Simulation summary

Compound; Space group; Method; Volumetric mass density [g/cm^3]; Energy above the lowest-energy combination of other phases [meV/atom]; Energy of cohesion [eV/atom]; Density of states at the Fermi level [per eV per atom]
TaReOsAl; F-43m; DFT-r2SCAN; 16.12; 105; 7.25; 0.57